Mn6N (space group C2/m, #12), H_i^{×} defect, 28 atoms/cell by DFT (r2SCAN) => density of states within about 0.4 eV of the Fermi energy 1.070 states/eV per atom
tetragonal V2ZnO4, Sn_V defect, 1 out of 8 by DFT-PBEsol => density of states within about 0.4 eV of the Fermi energy 0.516 states/eV per atom, spin polarisation in the vicinity of the Fermi level -4.00 %, net magnetic moment of the simulation cell (spin only) 1.579 Bohr magnetons, largest local spin magnetic moment μ_spin 1.679 Bohr magnetons
1T-silicon ditelluride, Cu_Si defect, 1 out of 9 by PBEsol+SOC => density of states within about 0.4 eV of the Fermi energy 0.456 states/eV per atom
Nb3AuN (space group R-3m), Al substituting for Au, 1 in 7 by r²SCAN+SOC => density of states within about 0.4 eV of the Fermi energy 0.738 states/eV per atom
Ga5Zn3 (space group R-3m, #166), V_Zn^{×} defect, 32 atoms/cell by SG4 (remark: doubtful) => density of states within about 0.4 eV of the Fermi energy 0.377 states/eV per atom
Cu2Nb (space group P6_3/mmc, #194), Cu_Nb^{×} defect, 36 atoms/cell by DFT-PBEsol => density of states within about 0.4 eV of the Fermi energy 1.005 states/eV per atom
PbTi17O18 (space group R3m, #160) by DFT (r2SCAN) => density of states within about 0.4 eV of the Fermi energy 0.208 states/eV per atom
Zn2IrY8 (space group P-1, #2), V_Zn^{×} defect, 33 atoms/cell by r²SCAN+D3(BJ)-ATM => density of states within about 0.4 eV of the Fermi energy 0.832 states/eV per atom
Al2Ni2PtCoMn2 (space group P-4m2, #115), Al_Pt^{×} defect, 32 atoms/cell by DFT (r2SCAN) => density of states within about 0.4 eV of the Fermi energy 0.383 states/eV per atom, spin polarisation in the vicinity of the Fermi level -2.09 %, net magnetic moment of the simulation cell (spin only) 36.9 Bohr magnetons, largest local spin magnetic moment μ_spin 3.575 Bohr magnetons
PdRh4Ti3 (space group P4/mmm, #123) by OFR2 (remark: doubtful: the average over energy may be far from the value at the Fermi level itself, and can even change the other way) => density of states within about 0.4 eV of the Fermi energy 0.600 states/eV per atom
Ni6Rh3VTa2 (space group C2/m, #12) by DFT-PBEsol => density of states within about 0.4 eV of the Fermi energy 0.649 states/eV per atom, spin polarisation in the vicinity of the Fermi level 12.02 %, G_VRH 125.9 GPa, VRH Young's modulus 324.7 GPa, highest Gamma-point phonon wavenumber of the calculated cell 266.3 cm-1, largest local spin magnetic moment μ_spin 0.290 Bohr magnetons
TaW5 (space group C2/m) by r²SCAN+SOC => density of states within about 0.4 eV of the Fermi energy 0.359 states/eV per atom
Ca2CuO3 (space group Immm), F substituting for O (next to 2 Cu), 1 in 15 by MS1 (remark: doubtful: the average over energy may be far from the value at the Fermi level itself, and can even change the other way) => density of states within about 0.4 eV of the Fermi energy 0.150 states/eV per atom
AgAu3La2 (space group Fmmm, #69), Hg_Au defect (site 1 of 2), 1 out of 18 by hybrid DFT (HSE06) => density of states within about 0.4 eV of the Fermi energy 0.604 states/eV per atom
In6YLa (space group P4/mmm, #123), Tl_In defect (next to 8 In, 2 La and 2 Y), 1 out of 24 by DFT-PBEsol => density of states within about 0.4 eV of the Fermi energy 0.458 states/eV per atom
1T-platinum diselenide (space group P-3m1, #164), Al_Pt defect, 1 out of 9 by rSCAN => density of states within about 0.4 eV of the Fermi energy 0.186 states/eV per atom